Simulation summary

1. C substituting for O, with H added, near the a-Al2O3/a-InGaZnO4 interface, 6.9 Å into the amorphous InGaZnO4 from interface 1: DFT (r2SCAN) (remark: one site in one model; one charge is only metastable; includes a wider rearrangement of the stack; an unsure charge correction; its depth differs with its charge; the same calculation in HSE06 missed its lab check) E_t − E_v (+5/+4), a-InGaZnO4 3.41 eV
2. O-deficient site (V_O) with added S close to the a-SiO2/a-InGaZnO4 interface, 6.4 Å into the amorphous InGaZnO4 from interface 1: HISS (remark: one site in one model; the passivant doesn't stay bonded at the defect; includes a wider rearrangement of the stack; an unsure charge correction; the same calculation in HSE06 missed its lab check) E_t − E_v (+6/+4), a-InGaZnO4 2.37 eV